When a surface Zn atom (bonded to 3 O, and to N of the adsorbate; 1.6 Å below the adsorbate-free surface's top heavy atom) beside reacted ZrCp(NMe2)3 (split into C9H17N2Zr (on O and Zn) and C2H6N (on Ga)) on pristine surface of amorphous InGaZnO₄ (surface concentration Γ = 0.86 nm⁻²) is calculated with r2SCAN+rVV10 (remark: one small patch, and a learned potential made the glass; other products may be lower), the shortest bond length Zn-O is 1.93 Å, the longest bond length Zn-O is 2.01 Å and the bond length Zn-N (to the adsorbate) is 2.07 Å.